LaYGeI2 (R3m, No. 160) was studied in BEEF-vdW, where its net magnetization equals 0.00 μB per atom.